a single Ni adatom at a B step (with a triangular microfacet) of Cu(111) | PBEsol | energy at the step's foot relative to the terrace -0.895 eV